* Hf on Si's site near the interface of monoclinic HfO2(001) on amorphous SiO2, 1.6 Å into the amorphous SiO2 from interface 2, at a site bonded to 4 O: HISS (remark: one site in one model; one charge is only metastable; includes a wider rearrangement of the stack; not converged with the cell's size; the same calculation in HSE06 missed its lab check) transition level above valence band of monoclinic HfO2 (-1/-2) 6.58 eV